Computed values

At the HISS level, a Te-on-O substitution (Te_O) in alpha-aluminum(III) oxide (spin-polarized, total moment 0 μB at charge state +4 and 1 μB at charge state +3) (remark: it has rearranged away from the named sites; one charge is never the lowest (negative U); an unsure charge correction; from an extrapolated curve; such barriers missed their lab check, and real ones can be far lower) shows a classical electron trapping barrier from configuration-coordinate potential energy curves, defect charge +4 before capture of 2.24 eV.

At the DFT (r2SCAN) level, a Ga–Ga defect pair (Ga_Si–Ga_Si) in elemental silicon-I (spin-polarized, total moment 1 μB at charge state -1 and 0 μB at charge state -2) (remark: the pair isn't bound at some charges; such barriers missed their lab check, and real ones can be far lower) shows a classical electron trapping barrier from configuration-coordinate potential energy curves, defect charge -1 before capture of 0.01 eV, a Marcus barrier for electron capture in charge state -1 of 0.01 eV and a hole capture barrier from Marcus theory (initial charge state -2) of 0.37 eV.

According to DD-r2SCAN, C in an interstitial position (C_i) in monoclinic zirconium(IV) oxide [#14] (overall spin moment 1 μB when the defect charge is +3, 0 μB when it is +2, metastable arrangement when it is +3) (remark: one charge is never the lowest (negative U); the host also self-traps holes; from an extrapolated curve; such barriers missed their lab check, and real ones can be far lower) has a classical hole-capture energy barrier from the crossing of the configuration-coordinate curves, initial charge +2 of 0.00 eV.

According to DD-r2SCAN, Sb on La's site in hexagonal La2O3 [P-3m1] (net spin 0 μB at charge +2 and 1 μB at charge +1, in a metastable form at charge +1) (remark: one charge is never the lowest (negative U); one vibration describes it poorly; from an extrapolated curve; such barriers missed their lab check, and real ones can be far lower) has a classical electron trapping barrier from configuration-coordinate potential energy curves, defect charge +2 before capture of 0.13 eV.